First-principles data

NiCrSrP₂ [I4̄m2], V_Cr⁰, 25-atom cell, from the pure elements / MACE-MPA-0 (machine-learned potential) / E_f: 1.01 eV
CoFe₇ [Fm3̄m] / HSE06 / average DOS within approximately ±0.4 eV of the Fermi level: 0.533 states/eV per atom / spin polarization near the Fermi level: -62.85 % / largest on-site spin moment: 2.910 Bohr magnetons
Pb₆S₅(110) [C2/m], 11.8 Å film / N12 / workfunction: 2.83 eV
Bi₂MnSc₆ [P6̄2m] / SevenNet-l3i5 (machine-learned potential) / K0: 62 GPa